Simulation summary

Within RPBE on rescaled r2SCAN geometries, the V_Ni–I complex in AlNi (Pm-3m) (I next to 8 Al and 6 Ni) (remark: not checked against measurements; the lowest interstitial has a host atom off its site, which may take a high barrier to reach; the small cell strains the interstitial, raising its energy) is found to have a vacancy trapping energy of interstitial iodine neglecting zero-point energy (positive when trapping is favorable) of 3.81 eV and an Eb(I–vacancy) for interstitial I (positive = bound, incl. r²SCAN ZPE) of 3.81 eV.
Within r²SCAN, fcc Rh Σ5 (001) twist grain boundary containing In (one solute atom per 0.72 nm²) (remark: only its sign was checked against measurements) is found to have a Rice-Wang strengthening energy per solute atom (positive = strengthening, negative = embrittling), solute in its most stable site on either fracture surface of -0.79 eV and a change in work of separation per unit area (solute at its most stable site on either fracture surface) of -0.18 J m-2.
Pca2₁ HfO2 with 3.12% Mg on cation sites, compensated by vacancies on 1.56% of O sites (clamped to the polar phase's (001) plane at +2% biaxial strain, in its own lowest orientation, one quasi-random Hf31MgO63 cell) was studied in HSE06 on r2SCAN+rVV10 geometries (remark: not checked against measurements), where its top of the occupied states relative to that of the polar orthorhombic Pca2_1 film, anion-aligned equals -0.01 eV and its CBO with respect to the polar Pca21 film, aligned at the anions equals 0.05 eV.
Within DD-PBE0 on HSE06 geometries, K on Zn's site in B4 ZnO (charge 0, spin 1/2, about Cs symmetry, nucleus: Zn with 4 O at 1.94 to 2.07 Å, 2.07 Å from the atom with the most spin) is found to have a ⁶⁷Zn quadrupolar coupling constant CQ of 27.3 MHz and a net spin within the atom's Voronoi cell of 0.005 electrons.